Simulation summary

WAlGaO₆ (P3̄1c) by r2SCAN (remark: without LO-TO splitting) → ω_max(Γ) 834 cm^-1
ZnCdMgSe₃ (Cm) by PET-OMAD-S (machine-learned potential) (remark: without LO-TO splitting) → ω_max(Γ) 282 cm^-1